First-principles data

We ran PBEsol on Sr4Te3S [Pm-3m] and found that its E_form is -1.79 eV atom⁻¹. When monoclinic ZnCuS₄ [P2₁/c] is calculated with PET-OMat-S (machine-learned potential), the E_form is -0.23 eV atom⁻¹. We ran PBE on cubic Ga₂CdNa [Fm3̄m] and found that its E_form is -0.01 eV atom⁻¹. When monoclinic Cu₂NiPt [C2/m] is calculated with r2SCAN (remark: doubtful: it includes the strain energy of another functional's geometry), the E_form is -0.09 eV atom⁻¹. We ran MACE-MPA-0 (machine-learned potential) on trigonal Zn₃Hg₃Cd₂S₈ [P3m1] and found that its E_form is -0.49 eV atom⁻¹. When tetragonal Si₅C [I4̄m2] is calculated with r2SCAN+rVV10, the E_form is 0.23 eV atom⁻¹. We ran PBEsol on monoclinic Ta₂Sc₅LuO₁₄ [C2] and found that its E_form is -3.39 eV atom⁻¹. We ran r2SCAN+rVV10 on Sc2InGaO6 [R3] and found that its E_form is -2.93 eV atom⁻¹. We ran SevenNet-0 (machine-learned potential) on Li4H3O3Br [P21/m] and found that its E_form is -1.62 eV atom⁻¹. We ran PET-OMat-S (machine-learned potential) on monoclinic Co₅FeMn₂ [C2/m] and found that its E_form is 0.05 eV atom⁻¹. We ran rev-vdW-DF2 on orthorhombic VMo₃S₂Te₆ [Pmm2] and found that its E_form is -0.42 eV atom⁻¹. When monoclinic AlGaInBP₄ [Cm] is calculated with PBEsol, the E_form is -0.21 eV atom⁻¹.